DFT results

- Zn11CdS2Se10 (#1), mid pair: r2SCAN computed largest energy gap near the Fermi level 1.909 eV, computed E_gap (HOMO-LUMO) 1.909 eV
- hafnon (hafnium(IV) silicate): HSE06 computed largest energy gap near the Fermi level 7.206 eV, computed E_gap (HOMO-LUMO) 7.206 eV; vs observed: HfSiO4 (amorphous): band gap = 6.0 eV
- SrCaMgPSb (#9), neutral magnesium antisite on the strontium site (MgSr), 30 atoms per supercell: CAM-B3LYP computed largest energy gap near the Fermi level 4.188 eV, computed E_gap (HOMO-LUMO) 4.188 eV
- Zn2GeTe4 (#121), neutral germanium monovacancy (VGe), 35 atoms per supercell: LDA computed largest energy gap near the Fermi level 0.759 eV, computed E_gap (HOMO-LUMO) 0.759 eV